unsupported (110) nanosheet comprising 2 cationic layers of orthorhombic Pbcn-Hf0.5Zr0.5O2, orientation given in the axes of a 5.0 × 5.7 × 5.2 Å cell, Hf planes alternating with Zr planes, both faces clean; r²SCAN on r²SCAN+rVV10 geometries (remark: not checked against measurements; the film left that phase as it relaxed, and what it became depends on the search); surface excess energy per unit area relative to the parent crystal, averaged over both sides: 1.420 J/m²; energy with respect to the bulk monoclinic (P21/c) phase: 978.2 meV per cation; magnitude of the vacuum-level offset between the two faces: 0.00 eV
Pca2_1 HfO2 (111) slab in vacuum (2 cation layers), c as the polar axis, uptake of 4 H2O per surface in a 45 Å² cell; one-shot HSE06 on r²SCAN+rVV10 orbitals and geometries (remark: not checked against measurements; includes the effect of the field from its faces' net charge); surface excess energy per unit area relative to the parent crystal and gaseous H2O at 0 K, averaged over both sides: -0.181 J/m²; energy above the monoclinic bulk (space group P21/c), with H2O referenced to the free molecule at 0 K: -55.1 meV per cation